DFT results

Calculations on triclinic Rb3LuBr5Cl in P1 with HSE06 yield a theoretical bandgap of 5.54 eV.
With r²SCAN, we obtain for tetragonal AgCuHgGeSe4 in I-4 ((100) plane strained biaxially by +1%) a theoretical bandgap of 0.00 eV.